First-principles data

An N atom (in C6H16NSi; bonded to 2 C and Si, and to Al of the surface) of reacted SiH3(NiPr2) (split into C6H16NSi (on Al and N) and H (on Al)) on pristine AlN (10-10) facet (coverage = 1.08/nm2) was studied in PBEsol ΔSCF on r2SCAN+rVV10 geometries (remark: its lab check passed, but had no case like this; other products may be lower), where its N 1s binding energy (referenced to the vacuum level of the adsorbate-free surface, calibrated to one measured line) equals 404.71 eV and its N 1s chemical shift referenced to the substrate's own N 1s line equals 3.36 eV.